First-principles data

[LAK on r2SCAN geometries] low-density non-crystalline InGaZnO4 (mass density 5.24 g/cm³), In atom (neighbours O at 2.08, 2.14, 2.26 and 2.31 Å; nearest metal Zn at 3.21 Å; 1.8 Å from the defect) with the most spin in its sphere at an O vacancy (charge +1; the missing O was bonded to 1 In, 1 Ga and 1 Zn; nearest metals In at 1.8 Å, Zn at 2.1 Å, Ga at 2.8 Å, In at 3.0 Å and Ga at 3.3 Å) (remark: a learned potential made the glass; this form is never the stable one in HSE06): s-projected atomic spin population (PAW sphere) = 0.164 electrons, spin-up minus spin-down p occupancy of the atom's PAW sphere = 0.091 electrons, on-site d spin population (PAW sphere) = -0.001 electrons
[LAK on r2SCAN geometries] a-InGaZnO (In:Ga:Zn = 1:3:2), O atom (neighbours Ga at 1.84 Å (which has 4 O), Ga at 1.87 Å (3 O), Ga at 1.93 Å (5 O); 2.26 Å from the defect) at an O vacancy (charge +1; the missing O was bonded to 1 Ga and 3 Zn; nearest metals Zn at 1.4 Å, Ga at 1.6 Å, Ga at 3.2 Å, Zn at 3.2 Å and Ga at 3.6 Å) (remark: a learned potential made the glass; this form is never the stable one in HSE06): s-projected atomic spin population (PAW sphere) = 0.005 electrons, spin-up minus spin-down p occupancy of the atom's PAW sphere = 0.063 electrons
[HSE06 on r2SCAN geometries] amorphous In-Zn oxide (In:Zn = 1:3), In atom (neighbours O at 2.06, 2.10, 2.12, 2.21 and 2.27 Å; nearest metal Zn at 3.09 Å; 4.78 Å from the defect) at an O vacancy (charge +1; the missing O was bonded to 1 In and 3 Zn; nearest metals In at 1.9 Å, Zn at 2.2 Å, Zn at 2.5 Å, Zn at 2.5 Å and In at 3.3 Å) (remark: a learned potential made the glass; it may ionize in a larger cell; this form is never the stable one in HSE06): s-projected atomic spin population (PAW sphere) = 0.008 electrons, spin-up minus spin-down p occupancy of the atom's PAW sphere = 0.002 electrons, on-site d spin population (PAW sphere) = 0.000 electrons
[LAK on r2SCAN geometries] amorphous Ga-Zn oxide (Ga:Zn = 1:1), Zn atom (neighbours O at 1.96, 1.97, 1.99 and 2.01 Å; nearest metal Zn at 2.86 Å; 5.09 Å from the defect) at an O vacancy (charge +1; the missing O was bonded to 1 Ga and 3 Zn; nearest metals Ga at 1.9 Å, Zn at 2.5 Å, Zn at 2.6 Å, Zn at 2.7 Å and Ga at 3.6 Å) (remark: a learned potential made the glass; this form is never the stable one in HSE06): s-projected atomic spin population (PAW sphere) = 0.002 electrons, spin-up minus spin-down p occupancy of the atom's PAW sphere = 0.002 electrons, on-site d spin population (PAW sphere) = 0.001 electrons
[LAK on r2SCAN geometries] Ga2O3 in the amorphous state, Ga atom (neighbours O at 1.86, 1.93, 1.93 and 1.99 Å; nearest metal Ga at 2.90 Å; 1.85 Å from the defect) at an O vacancy (charge +1; the missing O was bonded to 3 Ga; nearest metals Ga at 1.8 Å, Ga at 1.8 Å, Ga at 2.8 Å, Ga at 3.1 Å and Ga at 3.6 Å) (remark: a learned potential made the glass; this form is never the stable one in HSE06): s-projected atomic spin population (PAW sphere) = 0.042 electrons, spin-up minus spin-down p occupancy of the atom's PAW sphere = 0.041 electrons, on-site d spin population (PAW sphere) = 0.011 electrons
[LAK on r2SCAN geometries] amorphous Ga-Zn oxide (Ga:Zn = 1:2), Ga atom (neighbours O at 1.82, 1.87 and 1.88 Å; nearest metal Zn at 2.85 Å; 1.79 Å from the defect) with the most spin in its sphere at an O vacancy (charge +1; the missing O was bonded to 1 Ga and 2 Zn; nearest metals Zn at 1.4 Å, Ga at 1.8 Å, Zn at 3.0 Å, Zn at 3.3 Å and Ga at 3.4 Å) (remark: a learned potential made the glass; this form is never the stable one in HSE06): s-projected atomic spin population (PAW sphere) = 0.104 electrons, spin-up minus spin-down p occupancy of the atom's PAW sphere = 0.111 electrons, on-site d spin population (PAW sphere) = 0.003 electrons
[HSE06 on r2SCAN geometries] amorphous ternary oxide containing indium and gallium in a mole ratio of 1 to 5, O atom (neighbours Ga at 1.89 Å (which has 4 O), In at 2.20 Å (5 O), In at 2.27 Å (6 O), In at 2.34 Å (6 O); 3.32 Å from the defect) at an O vacancy holding one H (charge 0; as H on metal; the missing O was bonded to 1 In and 2 Ga; nearest metals Ga at 1.9 Å, In at 2.1 Å, Ga at 2.1 Å, Ga at 3.1 Å and Ga at 3.6 Å) (remark: a learned potential made the glass; this form is never the stable one in HSE06): s-projected atomic spin population (PAW sphere) = 0.007 electrons, spin-up minus spin-down p occupancy of the atom's PAW sphere = 0.043 electrons
[DFT-r2SCAN] a-InGaZnO (In:Ga:Zn = 2:1:3), Zn atom (neighbours O at 1.99, 2.00, 2.07, 2.12 and 2.16 Å; nearest metal Zn at 3.03 Å; 4.48 Å from the defect) at interstitial H (charge 0; as H on metal; nearest metals Zn at 1.7 Å, Zn at 1.7 Å, Zn at 2.6 Å, Zn at 2.8 Å and Zn at 3.1 Å) (remark: a learned potential made the glass; this form is never the stable one in HSE06): s-projected atomic spin population (PAW sphere) = -0.004 electrons, spin-up minus spin-down p occupancy of the atom's PAW sphere = -0.002 electrons, on-site d spin population (PAW sphere) = 0.025 electrons